Calculated properties

Fe$_2$Ru$_2$V$_3$ in R-3m / MVS (remark: doubtful) / magnetic moment 0.5 μB/atom
orthorhombic europium(III) fluoride / r2SCAN / magnetic moment 1.5 μB/atom
Sr$_{2}$CoCuP$_{2}$ (strontium cobalt copper phosphide) in P$\bar{6}$m2, (11$\bar{2}$0) facet, 7.8 Å thick layer / PBEsol / magnetic moment 0.0 μB/atom
Ni$_2$Pd$_3$Co$_2$ in R3m / SOGGA / magnetic moment 0.8 μB/atom
Fe4PtNi in Pmmm, (110) surface, 8.3 Å film / r2SCAN / magnetic moment 2.2 μB/atom
VPtSe3Te in Pm, sheet, 2 layers / HSE03 / magnetic moment 0.2 μB/atom
Au$_6$Cu$_2$Ti$_3$Zr in I4mm / r2SCAN / magnetic moment 0.2 μB/atom
manganese disulfide (MnS$_2$) in P6$_3$mc, freestanding sheet, 4-layer / MS1 / magnetic moment 1.0 μB/atom
Pd$_4$WV(101) surface in P4/mmm, 10.6 Å thick film / PBEsol / magnetic moment 0.1 μB/atom
SbVO4 in P21/c, (001) surface, 7.7 Å film / HSE06 (remark: not the ground state) / magnetic moment 0.1 μB/atom
Ag$_3$Co$_5$(100) surface in Imm2, 6.6 Å thick film / r2SCAN / magnetic moment 1.2 μB/atom
Al$_2$FeVMn$_4$ in P4/mmm / mBEEF (remark: doubtful) / magnetic moment 1.4 μB/atom